Formula & Space group & Case & Method & Remark & Result \\
\hline
RuAl & Pm-3m & antiphase boundary on (110), with a shift of 1/2[1-11], after sliding sideways from the ideal structure, under 2% compressive biaxial strain in the plane & DFT-r2SCAN & rough & expansion normal to the fault plane 0.18 Å \\
GaSb & F-43m & antiphase boundary on (110), under 2% tensile biaxial strain in the plane & DFT-r2SCAN & - & expansion normal to the fault plane 0.019 Å \\
Au & Fm-3m & inclusion of four hexagonally stacked layers on (111), both faces together & DFT-r2SCAN & rough & expansion normal to the fault plane 0.08 Å \\
ZnTe & F-43m & coherent twin boundary on (111), a rotation twin, with 10×10²⁰ free holes per cm³ & DFT-r2SCAN & - & expansion normal to the fault plane 0.021 Å \\
BeO & P63mc & I3 (T2) stacking fault on (0001) & DFT-r2SCAN & - & expansion normal to the fault plane 0.01 Å; potential energy offset for electrons across the fault, cation-face side minus anion-face side -0.264 eV \\
(111) intrinsic stacking fault in a random fcc Cu0.25Au0.75 alloy & - & without segregation & DFT-r2SCAN & rough & expansion normal to the fault plane 0.04 Å \\
C & Fd-3m & intrinsic stacking fault on (111), under 3% compressive strain along the plane's normal, counting the work against that constant stress & DFT-r2SCAN & - & expansion normal to the fault plane 0.066 Å \\
InP & F-43m & shifted antiphase boundary on (110), after sliding sideways from the ideal structure & DFT-r2SCAN & - & expansion normal to the fault plane 0.382 Å \\
I2 intrinsic stacking fault on (0001) in a random hcp Ru0.75Re0.25 alloy & - & without segregation & DFT-r2SCAN & rough & expansion normal to the fault plane 0.09 Å \\
AlN & P63mc & I2 stacking fault on (0001), under 2% compressive biaxial strain in the plane & DFT-r2SCAN & - & expansion normal to the fault plane 0.049 Å; potential energy offset for electrons across the fault, cation-face side minus anion-face side -0.459 eV \\
Ge & Fd-3m & intrinsic stacking fault on (111), under 2% tensile biaxial strain in the plane & DFT-r2SCAN & - & expansion normal to the fault plane 0.027 Å \\
MgO & Fm-3m & coherent twin boundary through the anions on (111) & DFT-r2SCAN & - & expansion normal to the fault plane 0.117 Å \\
SiC & P63mc & single Shockley stacking fault (4,2) on (0001), 6H polytype, Zhdanov numbers counted towards the Si face, under 3% tensile strain along the plane's normal, counting the work against that constant stress & DFT-r2SCAN & - & expansion normal to the fault plane 0.00 Å; potential energy offset for electrons across the fault, cation-face side minus anion-face side 0.000 eV \\
ZnS & F-43m & antiphase boundary on (110), after sliding sideways from the ideal structure, under 2% compressive biaxial strain in the plane & DFT-r2SCAN & - & expansion normal to the fault plane 0.114 Å \\
GaN & P63mc & inversion domain boundary of the type IDB* on (10-10), under 3% compressive strain along the plane's normal, counting the work against that constant stress & DFT-r2SCAN & - & expansion normal to the fault plane 0.037 Å \\
Pt3Ti & Pm-3m & antiphase boundary on (111), with a shift of 1/2[1-10] & DFT-r2SCAN & rough & expansion normal to the fault plane 0.06 Å \\